Computed values

When (Al, W) co-doped monoclinic ZrO₂ (P21/c) with 12.5% Al and 6.25% W on the cation sites (fully relaxed, single Zr₂₆Al₄W₂O₆₄ SQS) is calculated with r2SCAN meta-GGA, the mean static permittivity (at fixed strain) is 22.7, the lowest principal static permittivity (at fixed strain) is 16.6, the middle principal static permittivity (at fixed strain) is 21.6 and the highest principal static permittivity (at fixed strain) is 30.0. We ran HSE06 on r2SCAN geometries on an O atom (bonded to 2 In, 2 Ga and 1 Zn at 1.90 to 2.37 Å) in a-InGaZnO (In:Ga:Zn = 2:2:1) (undefected host, quenched structure no. 3) (remark: such values missed their lab check; a learned potential made the glass) and found that its quadrupole coupling C_Q of ¹⁷O is -2.40 MHz. We ran PBE0-D3(BJ) on gaseous SnF4(thf) (thf: tetrahydrofuran) and found that its dipole moment is 7.43 D, its HOMO energy is -9.23 eV, its calculated HOMO-LUMO gap is 7.21 eV, its zero-point energy is 335.4 kJ/mol, its standard entropy at 298 K is 469 J/(mol K) and its harmonic wavenumber of the strongest infrared band is 645 cm-1. When indium replacing beryllium in wurtzite beryllium oxide (q = -1, defect density 1×10²⁰ cm⁻³, without phonon-carrier scattering, orientational average) is calculated with HSE06 (partly with r2SCAN force constants) + T-matrix and Boltzmann transport (remark: the same calculation in r2SCAN missed its lab check on dopants that give free carriers; the defect's scattering is probably a little low; from a small supercell, whose images affect the defect strongly), the lattice thermal conductivity at 300 K (with only the defect's force-constant change) is 138 W/(m K). When Zr3Rh5 (Cmcm) (r2SCAN structure, axes b < c < a) is calculated with DFT (PBEsol), the ballistic conductance per area (across the (111) plane) is 0.302 ×10¹⁵ S/m². We ran LAK on C49 hafnium disilicide (Cmcm) (at the r2SCAN equilibrium geometry, lattice constants ordered c < a < b) and found that its product ρλ of resistivity and mean free path (constant mean free path, along a) is 19.6 ×10⁻¹⁶ Ω m², its product ρλ of resistivity and mean free path (constant mean free path, along b) is 40.2 ×10⁻¹⁶ Ω m², its product ρλ of resistivity and mean free path (constant mean free path, along c) is 15.9 ×10⁻¹⁶ Ω m² and its product ρλ of resistivity and mean free path (constant mean free path, from the conductivity's mean over directions) is 21.6 ×10⁻¹⁶ Ω m². We ran r2SCAN+rVV10 on the band of the bend of SiH bonded to three Si (2 modes per cell) at the reacting site after the step BH3(g) → BH2* + H* (at neighbouring atoms of two dimers in one row (bare Si and bare Ge)) on clean Si(001)-2×1 (2.4 nm² cell) (remark: the product may have lower forms) and found that its harmonic wavenumber (intensity-weighted mean) is 631 cm-1 and its harmonic wavenumber with D in place of H is 461 cm-1. When magnesium at an interstitial site in α-calcium fluoride (at the chemical-potential limit giving the lowest formation energy, Δμ(Mg) = 0 eV (elemental reference)) is calculated with r2SCAN with HSE06 band edges (remark: a lower state may be missing; not checked against measurements), the formation energy with Fermi level at valence band top (charge +2) is -10.52 eV, the formation energy with Fermi level at valence band top (charge +1) is -2.29 eV and the formation energy with Fermi level in mid gap is -1.07 eV. When a (1̄13) twinning interface in monoclinic HfO₂ is calculated with DFT (PBEsol) (remark: from thin grains and few k-points, so it can be tenths of an eV off; may depend on the cell's size), the calculated band gap is 3.93 eV. We ran HSE06 hybrid DFT on La6Ge3I5 (C2/m) (r2SCAN structure, axes b < c < a) (remark: without dispersion, so weakly bound layers or chains may lie too far apart) and found that its product ρλ of resistivity and mean free path (constant mean free path, from the conductivity's mean over directions) is 73.5 ×10⁻¹⁶ Ω m². When substitutional hydrogen on an oxygen site, H_O, in amorphous indium gallium zinc oxide (In:Ga:Zn = 4:1:1) (q = +1, H–In = 1.92 and 2.03 Å, nearest O at 2.73 Å from H) is calculated with r2SCAN meta-GGA (remark: a learned potential made the glass; this method's wavenumbers just missed their lab check), the highest harmonic wavenumber of H is 1156 cm-1 and the Bader charge of H is -0.47 e. When interstitial O₂ in amorphous In-Zn-O (In:Zn = 1:1) (charge -1, as a superoxide ion, with O bonded to In at 2.29 Å, and O bonded to Zn at 2.22 Å, In at 2.42 Å, Zn at 2.46 Å) is calculated with r2SCAN meta-GGA (remark: a learned potential made the glass), the O-O bond length is 1.324 Å, the highest harmonic wavenumber of the defect's atoms, with the host held is 1158 cm-1 and the mean Bader charge of that O is -0.43 e.